Relaxed structures from a DFT study of these cases:
- a 2-atom Bi cluster on monolayer WSe2
- a single Bi adatom on monolayer WSe2
- a 3-atom Bi cluster on monolayer WSe2
- a 4-atom Bi cluster on monolayer WSe2
- a 5-atom Bi cluster on monolayer WSe2
- a 6-atom Bi cluster on monolayer WSe2

They can include metastable forms and reference structures, such as a clean host or a free molecule. Learned potentials proposed many of the starting structures, and made any amorphous part.

A slab (Bi4Se32W16), relaxed in r2SCAN+rVV10:
52
Lattice="13.1976 0 0 6.5988 11.4295 0 0 0 21.8" pbc="T T F"
Se 4.95 0.948 1.997
Se 1.65 0.951 1.996
Se 8.247 0.955 2.004
Se 11.545 0.952 1.997
Se 3.298 3.812 1.997
Se 6.6 3.81 2
Se 9.896 3.812 2
Se 13.198 3.811 1.996
Se 4.949 6.666 2
Se 8.248 6.666 1.998
Se 11.549 6.669 1.999
Se 14.85 6.666 2.001
Se 6.597 9.523 1.997
Se 9.9 9.523 1.998
Se 13.198 9.525 2.002
Se 16.498 9.524 2.002
W 3.298 0.001 3.662
W 6.598 0.001 3.668
W 9.898 0.001 3.667
W 13.196 0.001 3.661
W 1.649 2.857 3.662
W 4.946 2.855 3.659
W 8.249 2.86 3.67
W 11.551 2.857 3.66
W 3.302 5.713 3.666
W 6.599 5.715 3.666
W 9.901 5.718 3.666
W 13.198 5.714 3.664
W 4.95 8.57 3.666
W 8.249 8.574 3.662
W 11.549 8.572 3.666
W 14.848 8.572 3.667
Se 1.648 0.952 5.328
Se 4.946 0.954 5.33
Se 8.249 0.953 5.335
Se 11.549 0.954 5.329
Se 3.298 3.806 5.329
Se 6.59 3.808 5.329
Se 9.905 3.812 5.328
Se 13.198 3.809 5.329
Se 4.95 6.666 5.336
Se 8.248 6.669 5.33
Se 11.551 6.667 5.335
Se 14.848 6.665 5.332
Se 6.6 9.526 5.327
Se 9.897 9.526 5.329
Se 13.199 9.524 5.334
Se 16.498 9.524 5.332
Bi 8.293 4.512 8.544
Bi 8.211 8.51 8.628
Bi 6.246 6.455 9.345
Bi 10.295 6.537 9.253

A slab (Bi4Se32W16), relaxed in PBEsol:
52
Lattice="13.0828 0 0 6.5414 11.33 0 0 0 21.6103" pbc="T T F"
Se 1.636 0.944 1.953
Se 4.908 0.946 1.957
Se 8.178 0.946 1.962
Se 11.447 0.942 1.956
Se 3.273 3.777 1.955
Se 6.542 3.782 1.963
Se 9.812 3.782 1.963
Se 13.084 3.779 1.955
Se 4.911 6.61 1.961
Se 8.177 6.603 1.965
Se 11.441 6.607 1.963
Se 14.715 6.611 1.961
Se 6.541 9.438 1.957
Se 9.812 9.438 1.958
Se 13.081 9.439 1.964
Se 16.353 9.44 1.963
W 0.002 0 3.627
W 3.271 0 3.626
W 6.541 0.001 3.632
W 9.814 0.001 3.633
W 1.637 2.832 3.626
W 4.904 2.832 3.63
W 8.177 2.835 3.635
W 11.452 2.831 3.626
W 3.271 5.665 3.629
W 6.539 5.667 3.642
W 9.812 5.665 3.643
W 13.08 5.663 3.632
W 4.907 8.496 3.635
W 8.176 8.497 3.63
W 11.445 8.495 3.636
W 14.717 8.498 3.636
Se 1.637 0.946 5.3
Se 4.903 0.943 5.302
Se 8.177 0.945 5.307
Se 11.452 0.944 5.302
Se 3.268 3.777 5.302
Se 6.539 3.774 5.309
Se 9.818 3.771 5.307
Se 13.086 3.773 5.302
Se 4.899 6.61 5.314
Se 8.175 6.614 5.317
Se 11.451 6.609 5.316
Se 14.718 6.606 5.304
Se 6.545 9.444 5.304
Se 9.807 9.445 5.304
Se 13.081 9.444 5.306
Se 16.354 9.443 5.307
Bi 8.213 4.482 8.361
Bi 8.141 8.423 8.445
Bi 6.202 6.399 9.242
Bi 10.191 6.472 9.151

A slab (Bi4Se32W16), relaxed in rev-vdW-DF2:
52
Lattice="13.2181 0 0 6.609 11.4472 0 0 0 21.8338" pbc="T T F"
Se 1.653 0.956 1.984
Se 4.96 0.955 1.987
Se 8.263 0.953 1.992
Se 11.565 0.951 1.986
Se 3.306 3.816 1.986
Se 6.608 3.819 1.991
Se 9.915 3.819 1.99
Se 13.221 3.817 1.986
Se 4.959 6.678 1.989
Se 8.261 6.673 1.991
Se 11.563 6.675 1.99
Se 14.867 6.682 1.993
Se 6.607 9.538 1.986
Se 9.915 9.537 1.986
Se 13.219 9.538 1.995
Se 16.519 9.539 1.994
W 0.002 0.001 3.665
W 3.305 0.001 3.664
W 6.609 0.001 3.672
W 9.915 0.001 3.674
W 1.653 2.862 3.668
W 4.954 2.861 3.668
W 8.261 2.864 3.67
W 11.571 2.859 3.663
W 3.304 5.723 3.668
W 6.606 5.725 3.675
W 9.915 5.723 3.676
W 13.216 5.722 3.671
W 4.957 8.584 3.671
W 8.261 8.586 3.665
W 11.565 8.582 3.671
W 14.87 8.586 3.678
Se 1.654 0.954 5.348
Se 9.921 3.81 5.348
Se 6.61 9.541 5.347
Se 9.911 9.542 5.347
Se 4.953 0.953 5.351
Se 8.261 0.957 5.355
Se 11.571 0.955 5.35
Se 3.303 3.817 5.351
Se 6.607 3.814 5.351
Se 13.219 3.813 5.351
Se 4.951 6.678 5.358
Se 8.26 6.681 5.355
Se 11.568 6.677 5.359
Se 14.87 6.673 5.354
Se 13.213 9.541 5.355
Se 16.526 9.54 5.356
Bi 8.299 4.521 8.486
Bi 8.226 8.527 8.566
Bi 10.306 6.546 9.228
Bi 6.253 6.472 9.312
